* α-cristobalite SiO2(101) with 4.9 single silanols per nm², reaction Ta-O-H* + InMe3 → Ta-O-InMe2* + CH4 (next cycle's ligand exchange; following O-H* + TaCl5 → O-TaCl4* + HCl and then O-TaCl4* + H2O → O-TaCl3(OH)* + HCl and then O-TaCl3(OH)* + H2O → O-TaCl2(OH)2* + HCl and then O-TaCl2(OH)2* + H2O → O-TaCl(OH)3* + HCl and then O-TaCl(OH)3* + H2O → O-Ta(OH)4* + HCl; the grafted Ta is bonded to one O and one OH of the surface), 1.63 nm² cell: r²SCAN+rVV10 (remark: this method missed its lab check on barriers) E(TS) − E(adsorbed reactants) 0.26 eV, E$_{TS}$ relative to the separated reactants -0.80 eV, activation barrier for the reverse reaction, starting from the adsorbed products 1.44 eV